First-principles data

β-Si$_3$N$_4$, As at the Si position (AsSi), net spin 1 μB at charge 0 and 0 μB at charge -1, in a metastable form at charge 0 by r²SCAN (remark: it has rearranged away from the named sites; one charge is never the lowest (negative U); such values missed their lab check) -> Franck–Condon shift d$_{FC}$ in charge state 0, from the geometry of charge state -1 0.76 eV, Huang–Rhys factor on the q = 0 potential energy surface, starting from the q = -1 structure 9.8, energy of the effective phonon mode at charge 0, 1D configuration coordinate for the 0/-1 transition 67 meV, Franck–Condon shift d$_{FC}$ in charge state -1, from the geometry of charge state 0 0.89 eV, Huang–Rhys factor on the q = -1 potential energy surface, starting from the q = 0 structure 11, energy of the effective phonon mode at charge -1, 1D configuration coordinate for the 0/-1 transition 76 meV
alpha-quartz SiO$_2$, Fe interstitial defect ($\mathrm{Fe_{i}}$), net spin 3 μB at charge +1 and 4 μB at charge 0, in a metastable form at charge 0 by HISS (remark: such values missed their lab check) -> Franck–Condon shift d$_{FC}$ in charge state +1, from the geometry of charge state 0 3.02 eV, Huang–Rhys factor on the q = +1 potential energy surface, starting from the q = 0 structure 75, energy of the effective phonon mode at charge +1, 1D configuration coordinate for the +1/0 transition 37 meV, energy of the effective phonon mode at charge 0, 1D configuration coordinate for the +1/0 transition 30 meV, spectral width of the emission at T = 0 K (h⁺ capture, initial q = 0) 0.71 eV